Computed values

* CaAgI2Br (space group C2, no. 5): r2SCAN meta-GGA mean bond length between the Ca site and its 8 nearest neighbours 3.348 angstrom
* AgCa2Br5 (space group C2/c): r2SCAN meta-GGA mean bond length between the Ca site and its 8 nearest neighbours 3.129 angstrom